crystal  space group  system  theory  remark  result
PtAl  P2_13  free-standing (100) slab, 1.22 nm thick,, 10 atomic layers, both surfaces ending in Al/Pt, truncated 0.92 Å above the next Al/Pt layer, ordered top-side N adsorbate layer, 4.2 × 10¹⁴ atoms/cm²  r2SCAN meta-GGA  the adsorbed layer is unstable against desorbing as molecules  N(EF) per atom of the conductor 0.197 states/(eV atom)
RuSi  Pm-3m  randomly distributed substitutional Cl on Si sites, Si-site fraction 12%, overall site fraction 6.1/100  DFT (PBEsol)  -  N(EF) 0.32 states/(eV atom)